TASK on r2SCAN+rVV10 geometries run on ferroelectric o-phase (Pca21) Hf0.5Zr0.5O2 (001) layer between two grounded Mo (110) contacts, t = 8 cation layers, ordered alloy, bcc Mo strained to film, monodomain, abrupt interfaces, P = 0 for cubic fluorite, +1/2 F per outermost cation at top interface, P up (toward top) (remark: not checked against measurements) finished: out-of-plane electric field in the film (negative if it opposes the polarization) = 0.6 MV/cm
B3LYP-D4/C-PCM with no outer waters run on [ScCl(OH)(H2O)4]⁺(aq), six-coordinate octahedral, total spin 0 finished: O-H bond length of the most positive H = 0.971 Å, zero-point energy = 284.8 kJ/mol, coordination number of Sc = 6
r²SCAN run on NbAs (niobium arsenide) (I41md, tetragonal), freestanding 0.44-nm-diameter nanowire oriented along the [100] direction, 3 atoms/cell, cell formula NbAs2, 300 K, I ∥ wire axis (remark: not checked against measurements; magnetic here, unlike the bulk, perhaps spuriously) finished: ballistic conductance = 1.40 G₀, ballistic conductance per cross-sectional area = 0.706 ×10¹⁵ S/m², ratio to the bulk's ballistic conductance per area = 14.0, ratio to the bulk's conductivity (at the same constant relaxation time) = 11.7, share of the ballistic conductance in the majority spin channel = 100 %
PBEsol on r2SCAN+rVV10 geometries run on H⁺ attached to O at the 180° (010) DW in polar o-phase HfO2 (Pca2_1), with the tetragonal pattern reversed and the polar layers in register, which is locally Pbca, charge +1, defect at (0.25, 0.25, 0.25) of the non-polar parent's cell, 4-fold O site, one defect per 53 Å² of wall, wall moving with oxygen staying in its cation tetrahedron (remark: not checked against measurements) finished: barrier for the same area of wall without the defect = 1.937 eV